Computed values

compound, space group, system, functional, calculated band gap [eV], lab value
Ti2CeO6, P-31m, "(10-11) facet, film thickness 13.0 Å", DFT-r2SCAN, 1.82, bulk Ti2CeO6 (C2/m): band gap 2.7 eV